formula  symmetry  case  functional  remark  defect formation energy [eV]
K2NaRhH6  P-3m1  K_i^{0} defect, 30 atoms per supercell, pure elements as reference  PBEsol  -  1.32
Sn4SiGe3  Pm  V_Sn^{0} defect (site 8 of 8), 32 atoms per supercell, pure elements as reference  PBEsol  doubtful: a label or description may not fit the structure that was computed  0.44
La6Ge2AsTe3  P-1  Ge_i^{0} defect, 36 atoms per supercell, pure elements as reference  PBEsol  -  1.34
LaPtNiAl  R3m  Ni_Al^{0} defect, 32 atoms per supercell, pure elements as reference  HSE06  doubtful: it includes the strain energy of another functional's geometry  1.39
LaPtAlSi2  I4mm  La_i^{0} defect, 45 atoms per supercell, pure elements as reference  SevenNet-l3i5 (machine-learned potential)  -  3.26
Hf6Zr2CN7  Pmmm  V_Zr^{0} defect (next to 2 C and 4 N), 32 atoms per supercell, pure elements as reference  TM  doubtful: it includes the strain energy of another functional's geometry  4.22
MgIn2VO6  R3  neutral Mg-on-In antisite (site 2 of 2), 40-atom cell, from the pure elements  LDA  doubtful: it includes the strain energy of another functional's geometry  -2.50
Ba2Ga3Si  P-6m2  Ba_i^{0} defect, 24 atoms per supercell, pure elements as reference  PBEsol+D3  doubtful: it includes the strain energy of another functional's geometry  1.58
K4AgAuP2  C2/m  V_K^{0} defect, 32 atoms per supercell, pure elements as reference  r2SCAN+D3(BJ)  doubtful: it includes the strain energy of another functional's geometry  1.73
Al3NP2  P3m1  P_Al^{0} defect (site 2 of 6), 36 atoms per supercell, pure elements as reference  PBEsol  -  1.98
LaHf2Ir2  I4/mmm  Hf_La^{0} defect, 25 atoms per supercell, pure elements as reference  MACE-MPA-0 (machine-learned potential)  -  1.48
BaPtGa  P2_13  Ba_i^{0} defect, 24 atoms per supercell, pure elements as reference  HSE06  doubtful: it includes the strain energy of another functional's geometry  2.31